First-principles data

Q: What does r2SCAN+D3(BJ) give for C20H8N2S4 [P21/c] (at 1 GPa)?
A: The calculated minimum direct band gap is 1.995 eV.

Task: estimate the GLLB-SC result for chalcopyrite As2GeMg (at 0.5 gigapascals).
Answer: electron band mass 0.11 m_0

Q: What does DFT (PBEsol) give for Mg3Sn2Se2Te3 [C2/m]?
A: The Hill-averaged shear modulus GH is 27.30 GPa, the VRH-averaged elastic modulus E is 69.38 GPa, the Voigt-Reuss-Hill Poisson ratio ν_VRH is 0.271, the longitudinal sound velocity vl (polycrystalline) is 3.995 km/s and the S-wave velocity of the polycrystalline material is 2.240 km/s.

Task: estimate the DFT (PBEsol) result for tetragonal As4W3 [I4/mmm, #139].
Answer: V/N 15.8 A^3/atom

Q: What does SG4 give for triclinic CaGeO7SiZr [P1, #1] (-2.4% isotropic strain within the (001) plane)?
A: The E_strained − E_unstrained is 10.41 meV/atom and the avg. in-plane stress (+ = tension) is -5.181 GPa.

Q: What does DFT (r2SCAN) give for tetragonal BrCl5K2V [I4mm, #107]?
A: The crystallographic density Dx is 2.697 g/cm³, the mean nearest-neighbour distance is 2.581 Å, the unit-cell edge length a is 6.883 Å, the c-axis lattice parameter is 10.04 Å and the average K-site bond length (12 nearest neighbors) is 3.480 Å.

Q: What does DFT (PBEsol) give for hexagonal GaNiU [P-62m, #189]?
A: The total magnetic moment per atom is 0.58 μ_B/atom.
Measurements on it find a saturation moment per atom of 0.433 μB (single crystal, along c).

Task: estimate the SevenNet-0 (machine-learned potential) result for tetragonal CrN3NbV [I4mm, #107] (remark: doubtful: it relaxed to a cell whose proportions differ from the given one's by over 8%).
Answer: Hill-averaged shear modulus GH 69.48 GPa, VRH-averaged elastic modulus E 192.1 GPa, elastic stiffness coefficient c11 391.3 GPa, elastic stiffness coefficient c12 251.2 GPa, elastic stiffness coefficient c13 219.7 GPa and elastic stiffness coefficient c33 311.8 GPa

Task: estimate the DFT (r2SCAN) result for monoclinic ordered InSe0.5S0.5 [P2/m, #10] (remark: doubtful: it relaxed to a cell whose proportions differ from the given one's by over 8%).
Answer: hole effective mass (harmonic mean over directions) 0.523 m_0, Hill-averaged shear modulus GH 18.59 GPa, VRH-averaged elastic modulus E 44.93 GPa, Voigt-Reuss-Hill Poisson ratio ν_VRH 0.208 and longitudinal sound velocity vl (polycrystalline) 3.062 km/s

Q: What does DFT (r2SCAN) give for tetragonal BiInSe2 [P4/mmm, #123]?
A: The calculated electronic band gap is 0.00 eV.

Q: What does rMS-RPBEl give for TiMo3S6Te2 [P3m1]?
A: The density of states within about 0.4 eV of the Fermi energy is 0.222 states/eV per atom.

Task: estimate the DFT (r2SCAN) result for monoclinic AgF4Pd [C2/m, #12].
Answer: formation energy -1.37 eV/atom